Computed values

Formula & Space group & Theory & Average bond length from Sb to its 5 closest atoms [angstrom] & Average bond length from Bi to its 5 closest atoms [angstrom] \\
\hline
Mn2BiSbSe4I2 & Cm & DFT (PBEsol) & 2.858 & 2.926 \\